Calculated properties

dangling bond of O3≡Si• type near the SiO2/Si0.5Ge0.5(001) interface (Si0.5Ge0.5 strained to Si), 3.6 Å into the amorphous SiO2 from interface 2, total charge 0, reaction: Si-H + H′2 → Si-H′ + HH′ by r²SCAN (remark: one path at one site in one model; an end point may not be fully relaxed; the path dips below its end; the same calculation in HSE06 missed its lab check) => EFS relative to isolated neutral passivated site + H2(g) 0.06 eV